compound; case; method; remark; result
an O vacancy with added N near the interface of amorphous Al2O3 on amorphous InGa3Zn2O8; 0.4 Å into the amorphous Al2O3 from interface 2; TASK; "one site in one model; a metastable level in HSE06; includes a wider rearrangement of the stack; the same calculation in HSE06 missed its lab check"; transition level above valence band of amorphous InGa3Zn2O8 (+1/0) 2.37 eV
Ni_i in amorphous SiO₂; charge state +2, EF at midgap, averaged over the lowest-energy site of each cell; DD-PBE0 on r²SCAN geometries; "not checked against measurements; a learned potential made the glass"; solution energy (against a free Ni atom) -1.43 eV
reaction MoI₄* + SiCl₃* → MoI₃* + SiCl₃I* on the Si-terminated Mo₃Si(110) surface; -; optB88-vdW//rev-vdW-DF2; "this method puts whole depositions too far uphill; an adsorbed state has a lower form, perhaps behind a barrier"; reaction energy (each species adsorbed separately) 0.61 eV
the second transition state in the aqueous cleavage of the Si-O bond of Si(OSi(OH)3)(OH)2-OSi(OH)3 (a cluster model of SiO2) by HF2⁻; "3 further explicit waters, etchant at 1 mol/L, associative path; at this point: H transfer"; ωB97M-V/SMD//B3LYP-D4; -; "Si-O Wiberg bond order (bond to the leaving group) 0.41; intrinsic atomic orbital charge on the central Si 1.93 e; intrinsic atomic orbital charge on the leaving O -0.92 e"
a-InGaZnO₄ obtained at a quenching rate of 270 K ps⁻¹; O atom (bonded to 1 In, 1 Ga and 1 Zn at 1.83 to 2.08 Å), pristine, quenched model 1; LAK on r²SCAN geometries; "such values missed their lab check; a learned potential made the glass"; quadrupole coupling C_Q of ¹⁷O 4.38 MHz
oxygen vacancy in amorphous indium–gallium–zinc oxide (In:Ga:Zn atomic ratio 2:1:2); 161-atom model no. 7; HISS + transition-state theory with r²SCAN prefactors; "a learned potential made the glass; not checked against measurements; the highest saddle's energy is only estimated"; "log10 of the defect's diffusivity in cm²/s (charge +2, at 100 °C) -22.4; log10 of the defect's diffusivity in cm²/s (charge +2, at 200 °C) -17.7; log10 of the defect's diffusivity in cm²/s (charge +2, at 300 °C) -14.6; log10 of the defect's diffusivity in cm²/s (charge +2, at 400 °C) -12.4"
gas-phase reaction Ir(acac)(cod) + H2 → IrH(cod) + Hacac; acac: acetylacetonato, cod: 1,5-cyclooctadiene; PBE0-D3(BJ)//ωB97M-V; "not checked against measurements; the saddle lies below the separated products; oxidative addition wasn't searched"; activation enthalpy at 298 K (one step, from separated reactants) 100.3 kJ/mol
Sc + Hf system (two neutral atoms in free space); pair potential normalized to the Coulomb repulsion of the bare nuclei, lowest electronic state obtained; scalar-relativistic r²SCAN; "not checked against measurements; lacks spin-orbit coupling, which matters here"; "screening function (1 Å apart) 0.00614; screening function (1.1 Å apart) 0.00426; screening function (1.2 Å apart) 0.00297; screening function (1.3 Å apart) 0.00205; screening function (1.4 Å apart) 0.00138; screening function (1.5 Å apart) 0.000901"